DFT results

Q: What does PBE+D3(BJ) give for a sheet of TaSnTe4 (P2/m) (2 layers)?
A: The WF is 4.94 eV.

Q: What does r2SCAN give for the (001) surface of α-Sr2VO4 (I4/mmm) (6.3 Å film)?
A: The WF is 1.95 eV.

Q: What does PBE give for the Re<sub>2</sub>C(10-10) surface (P6<sub>3</sub>/mmc) (7.4 Å thick)?
A: The WF is 5.02 eV.

Q: What does PBEsol give for the LuAl<sub>3</sub>(0001) surface (P6<sub>3</sub>/mmc) (6.9 Å thick)?
A: The WF is 3.87 eV.